Compound; Symmetry; Case; Functional; Remark; Result
Hf₄PbGeAs₆; I-42m; -; PET-OMat-S (machine-learned potential); -; minimum optical phonon frequency ω_min at the Γ point (imaginary modes negative) 55.90 1/cm
Zn₂Cd₂OTe₃; C2; -; PBEsol; -; minimum optical phonon frequency ω_min at the Γ point (imaginary modes negative) 43.20 1/cm
LaY₂NC₂; P-3m1; biaxially strained by -2% in the (0001) plane; HSE06; -; minimum optical phonon frequency ω_min at the Γ point (imaginary modes negative) 102.0 1/cm
LiAg₂Ga₃O₆; C2/m; -; r2SCAN; -; "minimum optical phonon frequency ω_min at the Γ point (imaginary modes negative) 86.35 1/cm; average electronic part of the relative permittivity 4.581; static refractive index n(0) averaged over directions 2.140"
HgNO₂; P2₁/c; under an applied pressure of 6 GPa; rVV10; -; minimum optical phonon frequency ω_min at the Γ point (imaginary modes negative) 26.25 1/cm
matlockite (PbFCl); P4/nmm; -; r2SCAN; -; minimum optical phonon frequency ω_min at the Γ point (imaginary modes negative) 42.84 1/cm
SrMg₂PtPb; I4mm; -; r2SCAN; -; minimum optical phonon frequency ω_min at the Γ point (imaginary modes negative) 55.84 1/cm
CIN; R3m; at 4 GPa; r²SCAN+D3(BJ); -; minimum optical phonon frequency ω_min at the Γ point (imaginary modes negative) 177.3 1/cm
MgGeN2; R-3m; -; N12; -; minimum optical phonon frequency ω_min at the Γ point (imaginary modes negative) 211.1 1/cm
K₂NaCaF₆; Fm-3m; under an applied pressure of 6 GPa; HSE06; -; minimum optical phonon frequency ω_min at the Γ point (imaginary modes negative) -100.7 1/cm
Ca₂Rh₃Zn; R-3m; -; PET-MAD-S 1.6 (machine-learned potential); -; minimum optical phonon frequency ω_min at the Γ point (imaginary modes negative) 110.2 1/cm
PbGe₃Si₈; P3m1; -; r2SCAN; "metallic, and in good metals electrons carry most of the heat; the lattice part leaves out scattering by electrons, so may be too high"; "minimum optical phonon frequency ω_min at the Γ point (imaginary modes negative) 39.51 1/cm; average κL at 300 K (isotopically pure) 31.33 W/(m K)"
Hf₃Zr₂S₆Se₄; P3m1; -; PET-OMat-S+D3(BJ) (machine-learned potential); -; minimum optical phonon frequency ω_min at the Γ point (imaginary modes negative) 15.84 1/cm
CdHfN2; I41/amd; -; SG4; -; minimum optical phonon frequency ω_min at the Γ point (imaginary modes negative) -43.79 1/cm
ZnIn₄N₄S; R3m; biaxially strained by +2% in the (0001) plane; PET-OMAD-S (machine-learned potential); -; minimum optical phonon frequency ω_min at the Γ point (imaginary modes negative) 43.28 1/cm
GeSi₃C₆; Cm; under an applied pressure of 15 GPa; r2SCAN; -; minimum optical phonon frequency ω_min at the Γ point (imaginary modes negative) 161.5 1/cm